Formula & Symmetry & Case & Theory & Result \\
\hline
Cs4Sb2O5 & Cm & holes & HSE06+SOC & thermopower S with 1e+18 carriers/cm³ at 900 K 742 uV/K; thermopower S with 1e+19 carriers/cm³ at 900 K 544 uV/K; thermopower S with 1e+20 carriers/cm³ at 900 K 345 uV/K; thermopower S with 1e+21 carriers/cm³ at 900 K 142 uV/K \\
GaAlP2 & R3m & - & r²SCAN & vib. free energy (50 K) 52 meV/atom; vib. free energy (100 K) 50 meV/atom; vib. free energy (200 K) 39 meV/atom; vib. free energy (298 K) 20 meV/atom; vib. free energy (600 K) -80 meV/atom; vib. free energy (1000 K) -268 meV/atom \\
tetragonal GaAg$_2$BS$_4$ & I$\bar{4}$, no. 82 & conduction-band electrons & HSE06+SOC & peak thermoelectric power factor per relaxation time at 300 K 1.9 ×10¹⁰ W/(m K² s); peak thermoelectric power factor per relaxation time at 600 K 5.2 ×10¹⁰ W/(m K² s); peak thermoelectric power factor per relaxation time at 900 K 13 ×10¹⁰ W/(m K² s) \\
In2AlP3 & I-4m2 & - & r²SCAN & u$_{rms}$ of In along c at 298 K 0.095 Å; root-mean-square displacement of indium perpendicular to the c axis at 298 K 0.096 Å; u$_{rms}$ of Al along c at 298 K 0.090 Å; root-mean-square displacement of aluminum perpendicular to the c axis at 298 K 0.089 Å; u$_{rms}$ of P along c at 298 K 0.088 Å; root-mean-square displacement of phosphorus perpendicular to the c axis at 298 K 0.088 Å \\
monoclinic Y$_4$Te$_2$SeS$_4$ & C2/m, no. 12 & - & r²SCAN and r²SCAN+rVV10 & electronic part of the relative permittivity (ε$_{el}$) 6.97; ionic dielectric constant 8.62; refractive index n 2.64; n$_{max}$ − n$_{min}$ 0.164; sub-gap reflectivity R 0.203; electronic polarizability 46.3 Å³ per formula unit \\
La3FeInS7 & P63 & at 300 K & r²SCAN & phononic part of the thermal conductivity for heat flow along the crystallographic a axis 0.71 W/(m K); κ$_{lat}$ (b axis) 0.71 W/(m K); lattice thermal conductivity κ$_l$ in the c direction 1.1 W/(m K) \\
trigonal TiBaTeO$_6$ & P$\bar{3}$1c, no. 163 & at 600 K & r²SCAN & κ$_L$ ∥ a (within one 100 nm grain) 2.6 W/(m K); b-axis lattice thermal conductivity of a single 100 nm grain 2.6 W/(m K); lattice thermal conductivity κ$_L$ of an individual 100 nm crystallite along the c axis 1.4 W/(m K) \\
tetragonal SmSF & P4/nmm, no. 129 & conduction-band electrons & HSE & thermopower S with 1e+18 carriers/cm³ at 600 K -471 uV/K; thermopower S with 1e+19 carriers/cm³ at 600 K -276 uV/K; thermopower S with 1e+20 carriers/cm³ at 600 K -107 uV/K \\
Ba3Cr2S6 & R-3c & - & r²SCAN and PBEsol+U & static relative permittivity 16.0 \\
Mg2SnO4 & P4122 & - & r²SCAN & ordinary refractive index 1.803; refractive index n$_c$ (E ∥ c) 1.804 \\
orthorhombic LaB$_2$O$_4$F & Pbca, no. 61 & - & HSE & electronic part of the relative permittivity (ε$_{el}$) 2.83; refractive index n 1.68; n$_{max}$ − n$_{min}$ 0.109; sub-gap reflectivity R 0.065; electronic polarizability 8.65 Å³ per formula unit \\
alpha-hafnium oxide phosphate & - & - & r²SCAN & Hf RMS displacement per axis at 0 K 0.028 Å; P RMS displacement per axis at 0 K 0.038 Å; O RMS displacement per axis at 0 K 0.058 Å \\